compound	space group	system	method	remark	E_surf [J m-2]
(10-11) intermetallic MoPd4 surface	No. 166	9.5 Å slab	EAM (force field)	-	1.76
(110) intermetallic FePt5 surface	No. 123	3.9 Å slab	PET-OMat-S (machine-learned potential)	-	1.95
Hf4TiN5 (hafnium titanium nitride)	No. 87	(110) slab, 10.0 Å slab	MS-B86bl	doubtful: it includes the strain energy of another functional's geometry	2.24
HfCoGe	Pnma	(100) surface, 16.0 Å film	HSE06	doubtful: it includes the strain energy of another functional's geometry	2.26
(001) intermetallic MgRhIn2 surface	No. 63	16.8 Å slab	HSE06	doubtful: it includes the strain energy of another functional's geometry	1.04
ZrNiSi2	Cmcm	(001) surface, 5.7 Å film	GGA-PBEsol	-	1.80
RbSnCl3 (rubidium tin chloride)	No. 11	(100) slab, 16.5 Å slab	GGA-PBEsol	-	0.13
Au2Ag3Cu2	Cmmm	(100) surface, 10.2 Å film	GGA-PBEsol	-	1.26
(110) intermetallic Sr2AuBi surface	No. 225	8.3 Å slab	PET-OMAD-S (machine-learned potential)	-	0.49
RbMgAgTe2 (rubidium magnesium silver telluride)	No. 119	(100) slab, 6.7 Å slab	SOGGA	-	0.50
MgZn3Te4 (magnesium zinc telluride)	No. 156	(11-20) slab, 10.8 Å slab	LDA	doubtful: it includes the strain energy of another functional's geometry	0.38
(110) intermetallic La4CuZn surface	No. 123	7.9 Å slab	WC	doubtful: it includes the strain energy of another functional's geometry	0.95